Calculations on a 2D form of SSeW (isotropic in-plane strain of -1.5%) with rSCAN (remark: doubtful) yield an E_vac − E_VBM of 5.27 eV.
Calculations on a sheet of PbSnO2 (+0.5% uniaxial strain in its plane, at right angles to a shortest lattice vector) with HSE06 yield an E_vac − E_VBM of 5.17 eV.
With HSE06@PBE, we obtain for a sheet of ZrPtS2Se2 (remark: doubtful) an E_vac − E_VBM of 6.27 eV.
Calculations on a 2D form of ordered PtSe0.25S1.75 (isotropic in-plane strain of +0.5%) with HSE06@PBE (remark: doubtful) yield an E_vac − E_VBM of 6.90 eV.
Calculations on a 2D form of indium monotelluride (in the unit cell of InSe) with PBEsol+D3(BJ)+SOC yield an E_vac − E_VBM of 4.79 eV.
With PBE, we obtain for a 2D form of Hf2PtS5Se (uniaxially strained in-plane by +2%, normal to a shortest lattice vector) (remark: doubtful) an E_vac − E_VBM of 5.91 eV.
Calculations on a 2D form of SbScSe2Te (isotropic in-plane strain of +2%) with HSEsol (remark: doubtful) yield an E_vac − E_VBM of 6.49 eV.
Calculations on a 2D form of antimony oxysulfide (uniaxially strained in-plane by +1.2%, normal to a shortest lattice vector) with LAK yield an E_vac − E_VBM of 5.58 eV.
With HSE06, we obtain for a sheet of WMoO6 (+1.5% biaxial strain in its plane) (remark: doubtful) an E_vac − E_VBM of 8.99 eV.
Calculations on a sheet of W3S4Se2 (+1.5% biaxial strain in its plane) with PBEsol (remark: doubtful) yield an E_vac − E_VBM of 5.32 eV.
Calculations on a sheet of PbCl2 (+0.5% uniaxial strain along a shortest lattice vector) with PBE yield an E_vac − E_VBM of 7.45 eV.
With HSE06@PBE, we obtain for a sheet of GaTe (+2% biaxial strain in its plane) an E_vac − E_VBM of 5.59 eV.
Calculations on a 2D form of platinum dioxide with LDA yield an E_vac − E_VBM of 7.05 eV.
Calculations on a 2D form of BrClGe4P2 (uniaxially strained in-plane by +3%, normal to a shortest lattice vector) with PBEsol (remark: doubtful) yield an E_vac − E_VBM of 5.43 eV.
With PBEsol, we obtain for a 2D form of indium monoselenide an E_vac − E_VBM of 5.47 eV.
Calculations on a 2D form of Bi2MnTe4 (isotropic in-plane strain of +0.8%) with PBE+U yield an E_vac − E_VBM of 4.92 eV.